Computed values

DFT-r2SCAN predicts that PdCu₃Zn₆ [#11] has a calculated band gap of 0.00 eV.
DFT-HSE06 predicts that RuAsO4 [I41md] has a calculated band gap of 0.78 eV.
DFT-HSE06 predicts that La2Ni4RhSb3 [P-4m2] has a calculated band gap of 0.00 eV.
DFT-HSE06 predicts that CaCuCmO3Cl [P4/nmm] has a calculated band gap of 2.53 eV.
DFT-r2SCAN gives KAsOF₄ [#14] a calculated band gap of 5.00 eV.
DFT-r2SCAN predicts that La₄Ga₂O [#139] has a calculated band gap of 0.00 eV.
DFT-HSE06 predicts that Rb₂Ag₂ZrSe₃S [#1] has a calculated band gap of 2.66 eV.
GW (G0W0@r2SCAN) gives LiLa(CN₂)₂ [#11] a calculated band gap of 5.08 eV.
DFT-HSE06 gives AgInBr4 [P-42c] a calculated band gap of 3.31 eV.
DFT-HSE06 predicts that PdGe₁₂Si₁₆P₃ [#1] has a calculated band gap of 0.18 eV.
DFT-r2SCAN predicts that ordered Na₀.₂Li₀.₈Cl [#12] has a calculated band gap of 6.85 eV.
DFT-HSE06 gives Sr₂AcPaSb₄ [#10] a calculated band gap of 0.49 eV.